First-principles data

Q: What does PET-MAD-S 1.6 (machine-learned potential) give for ZrSn2N4 (Pm) (remark: without LO-TO splitting)?
A: The highest-frequency Γ mode without LO–TO splitting is 811 cm^-1.

Task: estimate the PBE+D3(BJ) result for GeSSe (P3m1) (remark: without LO-TO splitting).
Answer: highest-frequency Γ mode without LO–TO splitting 376 cm^-1

Q: What does PET-MAD-S 1.6 (machine-learned potential) give for SnZnTe2 (P-4m2) (remark: without LO-TO splitting)?
A: The highest-frequency Γ mode without LO–TO splitting is 160 cm^-1.

Task: estimate the SevenNet-l3i5 (machine-learned potential) result for ZrMo3Si8 (C222) (remark: without LO-TO splitting).
Answer: highest-frequency Γ mode without LO–TO splitting 418 cm^-1

Q: What does PET-OMat-S (machine-learned potential) give for AgAuSn6Bi2 (P2) (remark: without LO-TO splitting)?
A: The highest-frequency Γ mode without LO–TO splitting is 138 cm^-1.

Q: What does r²SCAN give for hcp elemental magnesium (P6_3/mmc) (remark: without LO-TO splitting)?
A: The highest-frequency Γ mode without LO–TO splitting is 272 cm^-1.
Experiment gives it a highest zone-centre phonon of 7.23 THz (hcp, 290 K, Γ3+ mode, from force-constant fit to measured phonon data).

Q: What does SevenNet-0 (machine-learned potential) give for MgCdNF (P3m1) (remark: without LO-TO splitting)?
A: The highest-frequency Γ mode without LO–TO splitting is 524 cm^-1.

Q: What does PBE give for a two-dimensional crystal of BiSbS3 (remark: without LO-TO splitting)?
A: The highest-frequency Γ mode without LO–TO splitting is 267 cm^-1.

Task: estimate the PBEsol result for Mo3Al (Fm-3m) (remark: without LO-TO splitting).
Answer: highest-frequency Γ mode without LO–TO splitting 330 cm^-1

Q: What does MACE-MPA-0 (machine-learned potential) give for CrNbTe4 (Cmmm) (remark: without LO-TO splitting)?
A: The highest-frequency Γ mode without LO–TO splitting is 183 cm^-1.

Task: estimate the MACE-MPA-0 (machine-learned potential) result for Ba2Sc4ZrNbO12 (Pm) (remark: without LO-TO splitting).
Answer: highest-frequency Γ mode without LO–TO splitting 648 cm^-1

Task: estimate the LDA result for ordered Zn0.5Cd0.5Te (P-4m2) ((001)-plane biaxial strain: +1.2%) (remark: without LO-TO splitting).
Answer: highest-frequency Γ mode without LO–TO splitting 176 cm^-1